First-principles data

Q: What does ωB97X-D3(BJ) give for the gas-phase ligand exchange Co(CH2CHCH2)(CO)3 + BCl3 → CoCl(CO)3 + BCl2CH2CHCH2?
A: The Co–Cl internuclear separation for the new bond in the first-listed product is 2.15 Å, the Co-Cl Mayer BO (bond formed, product 1) is 0.94, the Hirshfeld atomic charge of cobalt in product 1 is 0.06 e, the interatomic distance R(B-C) of the newly created bond in the second product is 1.57 Å, the Mayer bond order of the new B-C bond in the second product is 1.14 and the Hirshfeld charge at the B center of the second product is 0.18 e.

Task: estimate the ωB97X-D3(BJ) result for an intermediate in the gas-phase ligand-exchange reaction CoCl2 + AlH(CH3)2 → CoHCl + Al(CH3)2Cl (quartet, with both the old and the new bonds).
Answer: r(Co–Cl) of the scissile bond 2.29 Å, Co-Cl Mayer bond order (bond broken by the reaction) 0.62, r(Al–H) of the scissile bond 1.75 Å, Al-H Mayer bond order (bond broken by the reaction) 0.44, Co-H internuclear distance for the bond formed in going from reactants to products 1.68 Å and Co–H Mayer BO (bond made in the reaction) 0.53

Q: What does ωB97X-D3(BJ) give for gaseous CoCl2(thf)⁺ (quintet, cation of: dichloro(tetrahydrofuran)cobalt)?
A: The center-to-ligand Co-Cl separation is 2.046 Å, the Co–O distance is 1.886 Å, the Cl–Co–Cl interatomic angle is 126 ° and the θ_Cl-Co-O is 117 °.